First-principles data

We ran r²SCAN+rVV10 on a 3-atom W cluster on W(110), with half a layer of O in threefold hollows (2×1) (putative ground state, reactive adsorption included) (remark: this method missed its lab check; it reacts with the surface, and a lower structure may well be missing) and found that its energy gain per atom on clustering of isolated adatoms (positive if clustering is favourable) is 1.29 eV, its formation energy per atom with respect to bulk metal is 1.24 eV and its E_b/n relative to isolated gas-phase atoms (positive = bound) is 7.11 eV.
When a 6-atom Rh cluster on α-cristobalite SiO₂(101) at 4.9 Cl nm⁻² (most stable configuration found, no reaction with the surface) is calculated with rev-vdW-DF2 (remark: the same calculation in r2SCAN+rVV10 missed its lab check; may include a change of the surface itself; an atom lies within the surface; rests on an intact structure that is metastable against reacting with the surface), the energy gain per atom on clustering of isolated adatoms (positive if clustering is favourable) is 1.88 eV, the energy to remove one atom from the cluster as an isolated adatom is 2.45 eV, the formation energy per atom with respect to bulk metal is 2.57 eV, the E_b/n relative to isolated gas-phase atoms (positive = bound) is 3.54 eV, the energy to split into supported clusters of 4 and 2 atoms is 3.95 eV and the energy to split into supported clusters of 3 and 3 atoms is 5.32 eV.